Calculated properties

Calculations on the (110) surface of CuPtSb (space group F-43m) (8.6 Å film) with PET-OMAD-S (machine-learned potential) yield a surface energy of 0.99 J/m2.

With DD-r2SCANH, we obtain for the As$_{P}$ defect (3-fold site) in BaP$_{3}$ (space group #12) (1 in every 24 substituted) a calculated widest gap near the Fermi level of 1.335 eV and a calculated gap between filled and empty levels of 1.335 eV.

With HISS, we obtain for a (100)-oriented surface of Al$_{2}$Ga$_{3}$P$_{5}$ (space group #5) (8.6 Å thick) an ionization potential of 5.38 eV.

With GGA-PBEsol, we obtain for InAl$_{5}$Rb$_{4}$ (space group #44) a volume of 32.3 Å³/atom.

Calculations on a (001)-oriented surface of AlCu$_{5}$Ni$_{6}$ (space group #71) (16.0 Å thick) with r²SCAN yield a work function of 4.81 eV.

With r2SCAN+D3(BJ), we obtain for Ga$_{8}$Te$_{5}$SeS$_{2}$ (space group #6) an electron effective mass of 0.32 m_e.

Calculations on Sc$_{4}$CS$_{3}$ (space group #65) with r²SCAN yield a density of states within about 0.4 eV of the Fermi level of 0.314 states/eV per atom.

Calculations on a (10$\bar{1}$0)-oriented surface of CuPt$_{3}$Y$_{2}$ (space group #194) (14.1 Å thick) with GGA-PBEsol yield a work function of 3.53 eV.